Calculations on sulfur at an interstitial site (S_i) in titanium aluminide [P4/mmm] (most stable position, S coordination: 4 Ti + 2 Al, S precursor: H2S, by-product: H2) with RPBE on rescaled r2SCAN geometries (remark: not checked against measurements; run without spin, though r2SCAN would give the crystal moments) yield a solution energy (without zero-point energy) of 0.84 eV and a solution energy (with zero-point energy from r2SCAN) of 0.79 eV. Calculations on the fourth transition state in the aqueous cleavage of the Si-O bond of SiF3-OSi(OH)3 (a cluster model of SiO2) by two HF (3 further explicit waters, etchant at 1 mol/L, its parts already together, associative path; at this point: Si-O breaks) with ωB97M-V/SMD//B3LYP-D4 yield an intrinsic atomic orbital charge on the central Si of 2.09 e and an intrinsic atomic orbital charge on the leaving O of -0.92 e. With CCSD(T)//ωB97X-D3(BJ), we obtain for the gas-phase protolysis RhCp(CO)2 + HCl → RhCl(CO)2 + CpH (remark: the same calculation in ωB97M-V missed its lab check on transition metals' reaction enthalpies) a reaction enthalpy at 298 K of 114.3 kJ/mol. With ωB97M-V//ωB97X-D3(BJ), we obtain for gaseous CoF(CO)2 (name: dicarbonylfluorocobalt) (remark: spin-contaminated) a Co 3d share of the extra electron's orbital in the relaxed anion of 87 %, a Co 4s share of the extra electron's orbital in the relaxed anion of 11 % and a root-mean-square radius of the extra electron's orbital in the relaxed anion of 1.0 Å.